Calculated properties

Hf2Se10Zr3 in C2/m, +0.75% [010] uniaxial strain by PBE => E_strain 0.362 meV per atom, uniaxial stress (tension positive) 0.722 GPa
MoSi4W in C2/m, ε_biax = +2.25% in the (001) plane by MACE-MPA-0 (machine-learned potential) => E_strain 23.26 meV per atom, average in-plane stress (σ_xx + σ_yy)/2 (tensile > 0) 11.83 GPa
FeSb in Cmcm, biaxially strained by -2.4% in the (001) plane, cell otherwise fixed by SevenNet-l3i5 (machine-learned potential) => E_strain 12.21 meV per atom, average in-plane stress (σ_xx + σ_yy)/2 (tensile > 0) -5.152 GPa
AuAg2Bi2 in Cmce, +2.4% biaxial strain in the (100) plane, other dimensions held by r2SCAN => E_strain 12.51 meV per atom, average in-plane stress (σ_xx + σ_yy)/2 (tensile > 0) 3.280 GPa
Sc3CoBC3 in Cm, +1.5% uniaxial strain along [100], other dimensions held by PET-OMat-S (machine-learned potential) => E_strain 2.385 meV per atom, uniaxial stress (tension positive) 4.337 GPa
SbTe4 in P4/mcc, -1.5% biaxial strain in the (001) plane by PET-OMat-S (machine-learned potential) => E_strain 4.498 meV per atom, average in-plane stress (σ_xx + σ_yy)/2 (tensile > 0) -1.407 GPa
Ba6GeO10Si in I-42m, ε_biax = -0.5% in the (110) plane by r2SCAN => E_strain 0.497 meV per atom, average in-plane stress (σ_xx + σ_yy)/2 (tensile > 0) -0.732 GPa
LaO8Ta2Y in P2, +4.5% [010]/[100] shear strain by MACE-MPA-0 (machine-learned potential) => E_strain 4.818 meV per atom, τ 2.528 GPa
O3SnZn in C2/m, +3% [001] uniaxial strain by MACE-MPA-0 (machine-learned potential) => E_strain 3.875 meV per atom, uniaxial stress (tension positive) 3.297 GPa
Se2W, two-dimensional crystal, +3% equibiaxial in-plane strain by PET-OMat-S (machine-learned potential) => E_strain 23.73 meV per atom, mean in-plane 2D stress (positive = tensile) 3.798 N/m
FeNiPdPt in Cmmm, ε_biax = -0.75% in the (001) plane by PET-OMat-S (machine-learned potential) => E_strain 1.508 meV per atom, average in-plane stress (σ_xx + σ_yy)/2 (tensile > 0) -2.348 GPa
coloradoite (HgTe), -0.8% [110] uniaxial strain by LDA => E_strain 0.261 meV per atom, uniaxial stress (tension positive) -0.310 GPa
Sr2HgB2O6 in R-3m, -3% biaxial strain in the (0001) plane by PBE => E_strain 18.41 meV per atom, average in-plane stress (σ_xx + σ_yy)/2 (tensile > 0) -7.563 GPa
rutile F2Zn in P4_2/mnm, uniaxial [100] strain of +1.6%, laterally clamped by PBEsol => E_strain 0.682 meV per atom, uniaxial stress (tension positive) 1.971 GPa
AlCdInO4 in R3m, -1.5% [0001] uniaxial strain by MACE-MPA-0 (machine-learned potential) => E_strain 1.762 meV per atom, uniaxial stress (tension positive) -2.945 GPa
InO6ScY2 in R3, ε_biax = -1% in the (10-10) plane by PET-OMat-S (machine-learned potential) => E_strain 1.750 meV per atom, average in-plane stress (σ_xx + σ_yy)/2 (tensile > 0) -2.066 GPa